Calculated properties

Calculations on a substitutional P impurity at the C site (P_C) in cubic CMn3Zn (Pm-3m, #221) (with 14.3% phosphorus) with PBEsol+DMFT yield a largest lasting magnetic moment of any d shell in the paramagnetic regime of 1.841 Bohr magnetons and an instantaneous d-shell moment (maximum over sites) of 2.568 Bohr magnetons. With PBEsol+DMFT, we obtain for a substitutional Cl impurity at the C site (Cl_C) (next to 3 Cr and 3 Ti) in trigonal C2Cr3Si2Ti (P3m1, #156) (substituted fraction x = 1/8) a largest lasting magnetic moment of any d shell in the paramagnetic regime of 0.614 Bohr magnetons and an instantaneous d-shell moment (maximum over sites) of 1.989 Bohr magnetons. Calculations on rhombohedral AlFeIrMn (R3m, #160) with PBEsol+DMFT yield a largest lasting magnetic moment of any d shell in the paramagnetic regime of 3.046 Bohr magnetons and an instantaneous d-shell moment (maximum over sites) of 3.317 Bohr magnetons. With PBEsol+DMFT, we obtain for cubic ordered Hf0.25Zr0.75RuCo4 (P-43m, #215) a largest lasting magnetic moment of any d shell in the paramagnetic regime of 0.626 Bohr magnetons, an instantaneous d-shell moment (maximum over sites) of 1.573 Bohr magnetons and a quasiparticle mass enhancement factor m*/m_b of 1.819. With PBEsol+DMFT, we obtain for a substitutional Zn impurity at the Cr site (Zn_Cr) (4-fold site) in tetragonal Cr5CuSe8 (I-4m2, #119) (substituted fraction x = 1/10) a largest lasting magnetic moment of any d shell in the paramagnetic regime of 3.640 Bohr magnetons and an instantaneous d-shell moment (maximum over sites) of 3.845 Bohr magnetons. Calculations on a neutral N vacancy (V_N) in cubic Co3NRh (Pm-3m, #221) (40-atom supercell) with PBEsol+DMFT yield a largest lasting magnetic moment of any d shell in the paramagnetic regime of 0.993 Bohr magnetons and an instantaneous d-shell moment (maximum over sites) of 1.728 Bohr magnetons. Calculations on orthorhombic Fe3Pd2Pt (Pmmm, #47) with PBEsol+DMFT yield a largest lasting magnetic moment of any d shell in the paramagnetic regime of 2.748 Bohr magnetons and an instantaneous d-shell moment (maximum over sites) of 2.906 Bohr magnetons. Calculations on MgCrO3 (R-3) with PBEsol+DMFT yield a largest lasting magnetic moment of any d shell in the paramagnetic regime of 1.943 Bohr magnetons and an instantaneous d-shell moment (maximum over sites) of 2.313 Bohr magnetons. Calculations on Al2CuO4 spinel with PBEsol+DMFT yield a largest lasting magnetic moment of any d shell in the paramagnetic regime of 0.946 Bohr magnetons and an instantaneous d-shell moment (maximum over sites) of 0.975 Bohr magnetons. Calculations on trigonal Cs2I6NaV (P-3m1, #164) with PBEsol+DMFT yield a largest lasting magnetic moment of any d shell in the paramagnetic regime of 2.181 Bohr magnetons and an instantaneous d-shell moment (maximum over sites) of 2.434 Bohr magnetons. With PBEsol+DMFT, we obtain for a neutral Co vacancy (V_Co) in rhombohedral Ag4Al3Co (R3m, #160) (32-atom supercell) a largest lasting magnetic moment of any d shell in the paramagnetic regime of 0.301 Bohr magnetons and an instantaneous d-shell moment (maximum over sites) of 1.341 Bohr magnetons. Calculations on rhombohedral AgCl6LiMnPb (R3, #146) with PBEsol+DMFT yield a largest lasting magnetic moment of any d shell in the paramagnetic regime of 4.870 Bohr magnetons and an instantaneous d-shell moment (maximum over sites) of 4.883 Bohr magnetons. Calculations on tetragonal AlMn2Si (I4/mmm, #139) with PBEsol+DMFT yield a largest lasting magnetic moment of any d shell in the paramagnetic regime of 2.064 Bohr magnetons and an instantaneous d-shell moment (maximum over sites) of 2.643 Bohr magnetons. Calculations on a substitutional Zr impurity at the Fe site (Zr_Fe) in cubic Fe3Ge (Pm-3m, #221) (with 8.33% zirconium) with PBEsol+DMFT yield a largest lasting magnetic moment of any d shell in the paramagnetic regime of 2.006 Bohr magnetons and an instantaneous d-shell moment (maximum over sites) of 2.416 Bohr magnetons. With PBEsol+DMFT, we obtain for hexagonal CrNbP (10-10) (P-62m, #189) (film 5.5 angstroms in thickness) a largest lasting magnetic moment of any d shell in the paramagnetic regime of 1.414 Bohr magnetons, an instantaneous d-shell moment (maximum over sites) of 2.453 Bohr magnetons and a quasiparticle mass enhancement factor m*/m_b of 1.843. With PBEsol+DMFT, we obtain for tetragonal CuGe2MnSr (100) (I-4m2, #119) (film 4.2 angstroms in thickness) a largest lasting magnetic moment of any d shell in the paramagnetic regime of 3.541 Bohr magnetons and an instantaneous d-shell moment (maximum over sites) of 3.670 Bohr magnetons. With PBEsol+DMFT, we obtain for a substitutional Fe impurity at the Pt site (Fe_Pt) (site 1 of 3) in tetragonal Co4Pt5Zn (P4/mmm, #123) (with 10% iron) a largest lasting magnetic moment of any d shell in the paramagnetic regime of 2.530 Bohr magnetons and an instantaneous d-shell moment (maximum over sites) of 2.779 Bohr magnetons. With PBEsol+DMFT, we obtain for trigonal C4MoSiW2 (P3m1, #156) a largest lasting magnetic moment of any d shell in the paramagnetic regime of 0.190 Bohr magnetons and an instantaneous d-shell moment (maximum over sites) of 1.760 Bohr magnetons. Calculations on hexagonal CoCu2Ni (11-20) (P-6m2, #187) (film 4.9 angstroms in thickness) with PBEsol+DMFT yield a largest lasting magnetic moment of any d shell in the paramagnetic regime of 1.635 Bohr magnetons, an instantaneous d-shell moment (maximum over sites) of 1.855 Bohr magnetons and a quasiparticle mass enhancement factor m*/m_b of 4.145. With PBEsol+DMFT, we obtain for tetragonal Ge2MnSc2 (100) (P4/mbm, #127) (film 13.0 angstroms in thickness) (remark: not the ground state) a largest lasting magnetic moment of any d shell in the paramagnetic regime of 3.669 Bohr magnetons and an instantaneous d-shell moment (maximum over sites) of 3.782 Bohr magnetons. Calculations on orthorhombic Co2Ni5Pd (Pbam, #55) with PBEsol+DMFT yield a largest lasting magnetic moment of any d shell in the paramagnetic regime of 1.509 Bohr magnetons and an instantaneous d-shell moment (maximum over sites) of 1.836 Bohr magnetons. Calculations on tetragonal NiPt (001) (I41/amd, #141) (film 9.5 angstroms in thickness) with PBEsol+DMFT yield a largest lasting magnetic moment of any d shell in the paramagnetic regime of 0.452 Bohr magnetons, an instantaneous d-shell moment (maximum over sites) of 1.069 Bohr magnetons and a quasiparticle mass enhancement factor m*/m_b of 1.740. With PBEsol+DMFT, we obtain for rhombohedral CMn2Zn (11-20) (R-3m, #166) (film 4.2 angstroms in thickness) a largest lasting magnetic moment of any d shell in the paramagnetic regime of 2.727 Bohr magnetons and an instantaneous d-shell moment (maximum over sites) of 3.077 Bohr magnetons. With PBEsol+DMFT, we obtain for a substitutional Li impurity at the Cu site (Li_Cu) in orthorhombic Cu2O3Sr (Cmmm, #65) (substituted fraction x = 1/12) a largest lasting magnetic moment of any d shell in the paramagnetic regime of 0.704 Bohr magnetons and an instantaneous d-shell moment (maximum over sites) of 0.915 Bohr magnetons.